DFT results

When La2CS in R-3m, #166 is calculated with DFT (r2SCAN), the product of resistivity and electron mean free path along the least favourable axis is 417 ×10⁻¹⁶ Ω m².